Task: estimate the DD-PBE0 on HSE06 geometries result for Ru at the Zr position (Ru_{Zr}) in monoclinic ZrO2 (charge 0, spin 1, about C1 symmetry, nucleus: O with 1 Ru at 2.06 Å and 3 Zr at 2.18 to 2.31 Å, 2.06 Å from the atom with the most spin).
Answer: isotropic ¹⁷O hyperfine coupling a -5.44 MHz, axial ¹⁷O hyperfine coupling b (A∥ = a + 2b) 3.53 MHz, quadrupole coupling eQVzz/h of ¹⁷O -2.71 MHz and net spin on the atom (in its Voronoi cell) 0.076 electrons

Task: estimate the r2SCAN on HSE06 geometries result for the complex formed by F at the O position and Ca at the Y position (F_{O}–Ca_{Y}) in C-type Y2O3 (charge +1, spin 1/2, on the Y site with 6 O at a mean 2.28 Å, about C1 symmetry, nucleus: O with 4 Y at 2.24 to 2.34 Å, 2.84 Å from the atom with the most spin) (remark: in a test radical the isotropic part was over 25% off the all-electron value).
Answer: isotropic ¹⁷O hyperfine coupling a -12.9 MHz and axial ¹⁷O hyperfine coupling b (A∥ = a + 2b) -15.6 MHz

Q: What does r2SCAN on HSE06 geometries give for Bi on Zn's site in wurtzite ZnO (P63mc) (charge +2, spin 1/2, about C3v symmetry, nucleus: O with 3 Zn at 2.05 to 2.08 Å and 1 Bi at 2.10 Å, with the most spin, mean of 3 alike) (remark: in a test radical the isotropic part was over 25% off the all-electron value)?
A: The isotropic ¹⁷O hyperfine coupling a is -62.7 MHz and the axial ¹⁷O hyperfine coupling b (A∥ = a + 2b) is -30.1 MHz.

Task: estimate the PBEsol on HSE06 geometries result for the complex formed by Ti at the In position and Mg at the In position (Ti_{In}–Mg_{In}) in bixbyite In2O3 (charge +1, spin 1/2, on the In site with 6 O at a mean 2.18 Å and the In site with 6 O at a mean 2.19 Å, about C1 symmetry, nucleus: O with 1 Ti at 1.93 Å, 1 In at 2.36 Å and 1 Mg at 2.48 Å, with the most spin) (remark: a lower, rearranged state exists).
Answer: isotropic ¹⁷O hyperfine coupling a -34.0 MHz, axial ¹⁷O hyperfine coupling b (A∥ = a + 2b) -76.0 MHz, quadrupole coupling eQVzz/h of ¹⁷O -7.18 MHz and net spin on the atom (in its Voronoi cell) 0.507 electrons

Q: What does r2SCAN on HSE06 geometries give for Hf on Si's site next to S on O's site in alpha-quartz SiO2 (P3221) (charge +3, spin 1/2, about C1 symmetry, nucleus: O with 2 Si at 1.62 to 1.63 Å, 2.78 Å from the atom with the most spin) (remark: in a test radical the isotropic part was over 25% off the all-electron value)?
A: The isotropic ¹⁷O hyperfine coupling a is -21.3 MHz and the axial ¹⁷O hyperfine coupling b (A∥ = a + 2b) is -6.86 MHz.

Q: What does DD-PBE0 on HSE06 geometries give for the complex formed by Ga at the Al position and C at the O position (Ga_{Al}–C_{O}) in α-Al2O3 (charge +3, spin 1/2, about C1 symmetry, nucleus: O with 3 Al at 1.84 to 1.96 Å and 1 Ga at 1.91 Å, 2.58 Å from the atom with the most spin)?
A: The isotropic ¹⁷O hyperfine coupling a is -17.9 MHz, the axial ¹⁷O hyperfine coupling b (A∥ = a + 2b) is -8.48 MHz, the quadrupole coupling eQVzz/h of ¹⁷O is 3.20 MHz and the net spin on the atom (in its Voronoi cell) is 0.046 electrons.

Q: What does DD-PBE0 on HSE06 geometries give for the complex formed by the H interstitial and Ta at the Hf position (H_{i}–Ta_{Hf}) in hafnium zirconium oxide (HfZrO4) (Pc, monoclinic) (polar orthorhombic phase, Hf and Zr in alternate (001) planes, charge +1, spin 1/2, about C1 symmetry, nucleus: O with 1 Ta at 2.08 Å, 2 Zr at 2.13 to 2.26 Å and 1 Hf at 2.30 Å, 2.08 Å from the atom with the most spin) (remark: this charge is never the stable one)?
A: The isotropic ¹⁷O hyperfine coupling a is 2.14 MHz, the axial ¹⁷O hyperfine coupling b (A∥ = a + 2b) is -2.44 MHz, the quadrupole coupling eQVzz/h of ¹⁷O is -1.55 MHz and the net spin on the atom (in its Voronoi cell) is 0.022 electrons.

Task: estimate the PBEsol on HSE06 geometries result for the complex formed by an O interstitial and Si at the Hf position (O_{i}–Si_{Hf}) in ferroelectric orthorhombic HfO2 (charge +1, spin 1/2, about C1 symmetry, nucleus: O with 4 Hf at 2.10 to 2.27 Å, 3.47 Å from the atom with the most spin) (remark: the electron may be partly the host's own).
Answer: isotropic ¹⁷O hyperfine coupling a -7.65 MHz, axial ¹⁷O hyperfine coupling b (A∥ = a + 2b) -7.47 MHz, quadrupole coupling eQVzz/h of ¹⁷O -1.30 MHz and net spin on the atom (in its Voronoi cell) 0.045 electrons